We ran HSE06 on Ta2Ba4O9 in C2/c and found that its theoretical bandgap is 4.98 eV.
When La3B4 in Immm is calculated with r2SCAN, the interband contribution to ε_2 at 3 eV is 9.6 and the interband contribution to ε_2 at 5 eV is 5.7.
When YAg2GaS4 in P1 is calculated with r2SCAN, the number of 4d electrons per silver atom in filled states is 9.8, the occupied Ag 4d band center relative to the valence band maximum is -3.35 eV, the number of 4d electrons per yttrium atom in filled states is 1.7, the number of 4s electrons per gallium atom in filled states is 1.0, the occupied Ga 4s band center relative to the valence band maximum is -8.00 eV and the number of 4p electrons per gallium atom in filled states is 1.7.
When C12H12Cl2CuN8O8 in C2/m is calculated with r²SCAN+rVV10, the site-projected magnetic moment of Cu is 0.67 μB.
We ran HSE06 on LiAg2Br2Cl in Cmc21 and found that its theoretical bandgap is 3.42 eV.
We ran r²SCAN shifted to the HSE06 gap on WNbTlO6 in Imma and found that its photon energy at which the direct absorption coefficient reaches 1 μm⁻¹ is 4.44 eV, its theoretical E_onset − E_g is 0.27 eV, its photon energy at which the direct absorption coefficient reaches 10 μm⁻¹ is 4.64 eV, its direct-transition absorption coefficient α(589 nm) is 0.00 per μm and its η_max of an ideal 0.5 μm thick solar cell (direct transitions only) is 0.0 %.
When Ga2CuGeO6 in P1 is calculated with r2SCAN, the elastic stiffness constant C11 is 377 GPa, the elastic stiffness constant C12 is 182 GPa, the elastic stiffness constant C13 is 133 GPa, the elastic stiffness constant C22 is 320 GPa, the elastic stiffness constant C23 is 114 GPa and the elastic stiffness constant C33 is 335 GPa.
We ran r2SCAN on ordered Ba0.5Sr0.5Pt2Sn in P-6m2 and found that its interband contribution to ε_2 at 0.5 eV is 32, its interband contribution to ε_2 at 0.75 eV is 15, its interband contribution to ε_2 at 1 eV is 6.9, its interband contribution to ε_2 at 1.25 eV is 4.7, its interband contribution to ε_2 at 1.5 eV is 5.3 and its interband contribution to ε_2 at 2 eV is 8.3.
We ran r2SCAN on Ir5TiSc2B2 in P4/mbm and found that its mean atoms-in-molecules (AIM) basin volume for Sc is 9.4 Å3, its mean atoms-in-molecules (AIM) basin volume for Ti is 8.7 Å3, its mean atoms-in-molecules (AIM) basin volume for Ir is 19.0 Å3 and its mean atoms-in-molecules (AIM) basin volume for B is 6.8 Å3.
We ran r2SCAN on CaB4S7 in Pmn21 and found that its electron effective mass m* is 0.68 m₀.
When ZnSrGe3 in I4mm is calculated with r2SCAN, the B_0 is 61 GPa.
We ran r2SCAN on ordered Hg0.25Zn0.75O in Pmn21 and found that its elastic stiffness constant C44 is 26.2 GPa, its elastic stiffness constant C55 is 26.2 GPa and its elastic stiffness constant C66 is 25.5 GPa.
We ran r2SCAN on HfV2 in I4/mmm and found that its theoretical bandgap is 0.00 eV. Experimentally, HfV2 (C15 Laves (MgCu2 type), Fd-3m) has a band gap of 0 eV (a metal, no gap).
When AgBi2VO6 in R3 is calculated with r²SCAN with spin–orbit coupling, the spin splitting ΔE_VB is 50 meV and the spin-orbit-induced spin splitting in the conduction band is 190 meV.
We ran r2SCAN on ZnPdLa3 in C2/m and found that its lanthanum 5d density of states at the Fermi energy per eV per lanthanum atom is 1.03, its lanthanum 4f density of states at the Fermi energy per eV per lanthanum atom is 0.12, its palladium 4d density of states at the Fermi energy per eV per palladium atom is 0.17 and its zinc 3d density of states at the Fermi energy per eV per zinc atom is 0.013.
When Cu3PtHf2 in P4mm is calculated with r2SCAN, the interband contribution to ε_2 at 0.5 eV is 31, the interband contribution to ε_2 at 0.75 eV is 23, the interband contribution to ε_2 at 1 eV is 25, the interband contribution to ε_2 at 1.25 eV is 16, the interband contribution to ε_2 at 1.5 eV is 16 and the interband contribution to ε_2 at 2 eV is 17.